DFT results

With PBE0-D3(BJ)/SMD//B3LYP-D4, we obtain for Si–Si bond cleavage in the silicon cluster model SiH$_{3}$-SiH$_{3}$ by HF in water (1 additional explicit water molecule(s), etchant 1 mol/L, direct mechanism without adduct) (remark: this method missed its lab check) a complexation free energy at 25 °C (reactant complex minus separated reactants) of 26.7 kJ/mol and a Gibbs free energy of the product complex relative to the separated reactants at 25 °C of -44.2 kJ/mol.
With HSE06 ΔSCF on r²SCAN+rVV10 geometries, we obtain for a Mo atom (in C10H26MoN3O; bonded to 3 N and O, and to O of the surface) of the adsorbed product of the step O-Mo(NtBu)2(NMe2)* + H2O → O-Mo(NtBu)(NHtBu)(NMe2)(OH)* (earlier: Mo(NtBu)2(NMe2)2 binds at O-H and loses NMe2 as HNMe2) on α-cristobalite SiO$_{2}$(101) slab with single (Q3) silanols at a coverage of 4.9 nm⁻² (adsorption density 0.61 nm⁻²) (remark: its lab check passed, but had no case like this; its calibration, in a metal, may not carry over; the product may have lower forms; functionals disagree widely; less sure for a transition metal in a compound) a Mo 3d5/2 binding energy (referenced to the vacuum level of the adsorbate-free surface, calibrated to one measured line) of 237.55 eV.
Calculations on a single Si adatom on 4H-SiC(0001), with one H on each top Si atom with PBEsol (remark: not checked against measurements; the adatom is metastable, as it's lower once it enters or rearranges the surface; it has partly or wholly broken a bond of the surface) yield a ΔE$_{ads}$ from the free atom (negative = exothermic) of -2.103 eV.
With rev-vdW-DF2, we obtain for TaH(NH3)Cp2 adsorbed on N-terminated ε-TaN(10-11) (remark: this method missed its lab check; an adsorbate's ring lies on the surface, and has nearly left its metal) a formation energy relative to Ta(s), CH$_{4}$(g), NH$_{3}$(g) and H$_{2}$(g) of 7.20 eV.
With r²SCAN, we obtain for a Ga atom (bonded to 4 O; 2.50 Å from the defect) at an O vacancy (charge +2; the missing O was bonded to 2 Ga and 1 Zn; nearest metals Zn at 2.1 Å, Ga at 2.1 Å, Ga at 2.5 Å, Ga at 3.1 Å and Ga at 3.7 Å) in amorphous gallium-zinc oxide (1:1 Ga:Zn) (remark: not checked against measurements; a learned potential made the glass; includes a lasting rearrangement of the glass; without the cell's charged background, about 0.2 eV higher per unit of positive charge; with the core hole its sign may differ) a ΔE$_{B}$(Ga 1s, initial state) with respect to the pristine-film Ga average of 0.45 eV and a ΔE$_{B}$(Ga 1s, initial state) with respect to the same site in the defect-free cell of 0.12 eV.
Calculations on the recoil ejection of W from the surface of initially bare W(110), then modified (added H: 21.2 per nm²) (kick along the outward normal to the W atom, which has 10 W-W and 4 W-H bonds to the surface and lies 1.21 Å below the highest atom, 0.85 nm² cell at 0 K, one trajectory after a recoil of 10.82 eV, the departing fragment being the kicked atoms with any ligands that hung on them, less any that have broken away) with r²SCAN molecular dynamics yield a total on-site magnetic moment of the departing fragment's atoms at 16.19 fs of 0.00 μB, a total on-site magnetic moment of the departing fragment's atoms at 33.79 fs of 1.35 μB, a total on-site magnetic moment of the departing fragment's atoms at 51.39 fs of 2.53 μB, a total on-site magnetic moment of the departing fragment's atoms at 73.39 fs of 3.02 μB, a total on-site magnetic moment of the departing fragment's atoms at 99.79 fs of 3.01 μB and a total on-site magnetic moment of the departing fragment's atoms at 137.19 fs of 2.63 μB.
Calculations on Y$_{\mathrm{Zr}}$ in HfZrO$_{4}$ (HZO) (Pc) (polar orthorhombic phase, Hf and Zr in alternate (001) planes, charge +1, spin 1, about C1 symmetry, nucleus: O with 2 Hf at 2.06 to 2.34 Å, 1 Zr at 2.18 Å and 1 O at 2.34 Å, 2.93 Å from the atom with the most spin) with r²SCAN on HSE06 geometries (remark: a lower, rearranged state exists; in a test radical the isotropic part was over 25% off the all-electron value) yield an isotropic hyperfine interaction with the oxygen-17 nucleus of -28.5 MHz and an axial component of the ¹⁷O hyperfine tensor, (A∥ − A$_{iso}$)/2 of -25.5 MHz.
With r²SCAN, we obtain for the Be$_{\mathrm{Ga}}$–Zn$_{\mathrm{Ga}}$ pair in wurtzite gallium nitride (overall spin moment 0 μB when the defect charge is 0, 1 μB when it is -1) (remark: one charge is never the lowest (negative U); one charge would lose its carrier to a band) a mass-weighted atomic displacement between the relaxed 0 and -1 charge states of 5.49 amu^½ Å and a maximum ionic displacement between the 0 and -1 charge states of 0.67 Å.
Calculations on an ordered monolayer of the thiol C10H5F17S (R-SH → RS* + ½ H2, R = 1H,1H,2H,2H-perfluorodecyl) on clean Nb(110) single-crystal surface (coverage 2.61 molecules nm⁻², 1 per surface cell) with rev-vdW-DF2 (remark: not checked against measurements) yield a ΔE$_{rxn}$ per molecule (vs uncoated surface + gas, negative if favourable) of -3.39 eV, a SAM formation energy per area vs the unfunctionalized surface and gas-phase precursor (favorable when negative) of -8.8 eV/nm² and a work function Φ of the uncoated substrate of 4.71 eV.
Calculations on C trapped at a vacancy of N in trigonal V$_{2}$N (divanadium nitride) (P$\bar{3}$1m) (lowest-energy N site, C with 6 V neighbours, incl. vacancy formation energy, μ(C) from diamond, μ(N) from elemental N) with r²SCAN (remark: not checked against measurements) yield an energy of solution ΔE$_{sol}$ (ZPE not included) of 1.31 eV.
Calculations on the F$_{\mathrm{i}}$–H$_{\mathrm{i}}$ pair in cubic CaF$_{2}$ (calcium fluoride) (Fm$\bar{3}$m) (charge 0, C3v symmetry, local vibrational mode: the highest of 4, mainly a stretch of F-H) with RPBE at r²SCAN's lattice (remark: rough, as the stretch pulls hard on its neighbours) yield a ν$_{harm}$ of 2531 cm⁻¹.
With RPBE//rev-vdW-DF2, we obtain for dissociation of adsorbed CN into adsorbed C and N atoms on the Ni/Si-terminated NiSi(111) surface (remark: not checked against measurements; the surface itself rearranges) a reaction energy at infinite separation of the adsorbed species of -0.02 eV.